First-principles data

splitting of surface-bound Al(N(CH₃)₂)F into adsorbed Al(N(CH₃)₂) and one fluorine adatom on an Al₃Ta(110) slab terminated by aluminum by r2SCAN+rVV10//rev-vdW-DF2 (remark: this method puts whole depositions too far uphill) -> ΔE_rxn (species adsorbed separately) 0.93 eV
thermal ALD of Ni2Si on Ni-terminated δ-Ni2Si(100) (axes b < a < c) from Ni(dmap)2, then Si2H6, doses: 10 Pa for 2 s then 100 Pa for 10 s, with 5 s purges, dmap: 1-dimethylamino-2-propoxide by a mean-field microkinetic model on RPBE//rev-vdW-DF2 (worse than guessing on published processes) (remark: this model missed its lab check; growth from the precursor alone may be false; the model has no sink for the precursor's carbon, so any that stays limits growth; saturation is unsure, as dense layers rebuild the surface; no growth of Ni2Si, with solid C favoured; that may be false, as this functional puts deposition too far uphill; not yet steady) -> net number of Ni atoms deposited per unit area per cycle at 100 °C 0.00 atoms/nm², net number of Si atoms deposited per unit area per cycle at 100 °C 0.0078 atoms/nm², net number of Ni atoms deposited per unit area per cycle at 200 °C 0.00 atoms/nm², net number of Si atoms deposited per unit area per cycle at 200 °C 0.0092 atoms/nm², net number of Ni atoms deposited per unit area per cycle at 300 °C 0.0096 atoms/nm², net number of Si atoms deposited per unit area per cycle at 300 °C 0.019 atoms/nm²
CuAu-ordered GaAlAs2 in P-4m2, Bi on As's site, an ordered alloy by DFT-r2SCAN -> Q_Bader(Bi), q = 0 -1.08 e
a-Si₃N₄ with 4.3 NH₂/nm² and 4.3 NH/nm², reaction [C5HF6O2]* + MoO2Cl2 → Cl* + [C5HF6O2]MoO2Cl at a full inhibitor layer of hexafluoroacetylacetone (enol) (bound by Hhfac + NH2* → C5HO2F6* + NH3; 1.7 per nm²), less one molecule per cell,, 10 Pa gas pressure, 1.16 nm² cell by transition-state theory on rev-vdW-DF2//r2SCAN+rVV10 (remark: not checked against measurements; its edge-sharing tetrahedra may be unusually reactive; one patch of a glass that a learned potential made; the slab has a lower form; with estimated vibrations) -> log10 of the site-normalised net rate (s⁻¹) at 250 °C, parallel reactions not considered -14.3, log10 of the site-normalised net rate (s⁻¹) at 400 °C, parallel reactions not considered -11.2, log10 of the site-normalised net rate (s⁻¹) at 550 °C, parallel reactions not considered -9.1
Rh thermal ALD process [RhCl(CO)₂]2/(CH₃)₃CNH₂ on Rh(111), doses: 10 Pa for 2 s then 100 Pa for 10 s, with 5 s purges by a mean-field microkinetic model on RPBE//rev-vdW-DF2 (worse than guessing on published processes) (remark: this model missed its lab check; the model has no sink for the precursor's carbon, so any that stays limits growth; no growth of Rh; that may be false, as this functional puts deposition too far uphill) -> net number of Rh atoms deposited per unit area per cycle at 100 °C 0.0059 atoms/nm²
Si(110)-H surface, reaction GeH3(g) + H* → GeH4(g) (abstraction by a radical) at a surface Si atom, A = 1.25 nm² per surface cell by HSE06-D3(BJ)//r2SCAN+rVV10 with a CCSD(T) cluster correction (remark: not checked against measurements) -> E_ads before reaction (negative = bound) -0.21 eV, ΔE_rxn from the separated reactants to the separated products -0.26 eV, E_rxn with the gaseous product still adsorbed, relative to the separated reactants -0.47 eV, product desorption energy 0.21 eV
amorphous Al₂O₃ surface bearing 7.2 OH groups per nm², reaction O-H* + Mo(PhEt)2 → O-Mo(PhEt)(PhEt·H)* (Mo(PhEt)2 = bis(ethylbenzene)molybdenum) at a full inhibitor layer of ethanol (bound by EtOH + OH* → C2H5O* + H2O; 5.4 per nm²), 10 Pa gas pressure, 1.11 nm² cell by transition-state theory on rev-vdW-DF2//r2SCAN+rVV10 (remark: not checked against measurements; a spectator ligand has slipped on or left its metal; crowded by its periodic images; from a constrained structure, not a true saddle; one patch of a glass that a learned potential made; the slab has a lower form; with estimated vibrations) -> log10 of the first-order rate constant for reaction of the adsorbed species, in s⁻¹, at 250 °C -21.6
AlN, Al_N defect, charge +1, spin 3/2, about C3v symmetry, nucleus: N with 4 Al at 1.86 to 1.91 Å, 3.19 Å from the atom with the most spin, mean of 6 alike by DFT-HSE06 (remark: the sign means little, as η is near 1) -> CQ(¹⁴N) -0.34 MHz, η 0.96
amorphous Al₂O₃ layer between (001)-oriented TiN electrodes, Al atom (bonded to 5 O at 1.94 to 2.08 Å and 1 N at 2.04 Å; 2.3 Å into the amorphous Al2O3 from the electrode's outer plane) in a stack by PBEsol ΔSCF on r2SCAN geometries (remark: atoms' shifts narrowly missed their lab check; one small model of the interface; the stack has a lower, rebuilt form; the shift's zero is unsure by a few tenths of an eV; the frozen core made Al's shifts 12% off in test molecules) -> Al 2p binding energy shift relative to the average in amorphous Al₂O₃ at 3 to 5.5 Å from the metal 0.03 eV, initial-state contribution to the Al 2p core-level shift relative to the mean line in the amorphous Al₂O₃ at 3 to 5.5 Å from the metal 0.59 eV, final-state (relaxation) component of the Al 2p chemical shift referenced to the mean peak position in amorphous Al₂O₃ at 3 to 5.5 Å from the metal -0.56 eV
a-InGaZnO₄ obtained at a quenching rate of 270 K ps⁻¹, In atom (bonded to 6 O; 2.66 Å from the defect) at interstitial H (charge -1; as a hydroxyl; nearest metals Ga at 2.4 Å, In at 2.5 Å, Zn at 2.6 Å, In at 2.7 Å and Zn at 2.7 Å) by DFT-r2SCAN (remark: such values missed their lab check, which had only other elements; a learned potential made the glass; it may ionize in a larger cell; metals trap two of the electrons, and in HSE06 such forms are almost never as stable as charge +1; includes a lasting rearrangement of the glass; the sign means little, as η is near 1) -> ¹¹⁵In quadrupole coupling C_Q (eQV_zz/h) -171 MHz, quadrupole asymmetry parameter η 0.94
gas-phase dissociative ionization e⁻ + GeMe(OH)2 → Ge(OH)2 + CH3⁺ + 2 e⁻ by PBE0-D3(BJ)//ωB97X-D3(BJ) (remark: not checked against measurements) -> reaction threshold energy from thermochemistry at 0 K 11.06 eV
Cu₂TiAl in #225, at the r2SCAN equilibrium geometry by PBEsol + Boltzmann transport with a constant mean free path (remark: not checked against measurements) -> three-axis average of the transverse orbital MR at a field-mean free path product of 100 T nm 0.17 %, three-axis average of the transverse orbital MR at a field-mean free path product of 1000 T nm 9.7 %, orbital Δρ∥/ρ0 averaged over three axes at Bℓ = 100 T·nm 0.26 %, orbital Δρ∥/ρ0 averaged over three axes at Bℓ = 1000 T·nm 14 %